crystal	space group	method	remark	enthalpy of mixing ΔH_mix from the Fm-3m end members SnTe and BaTe [meV/atom]
cubic barium tin telluride Ba3SnTe4	Pm-3m	r2SCAN	doubtful: the cell and its end members may not have kept one structure	68.26
tetragonal barium tin telluride BaSnTe2	P4/mmm	PET-OMAD-S (machine-learned potential)	doubtful: the cell and its end members may not have kept one structure	81.25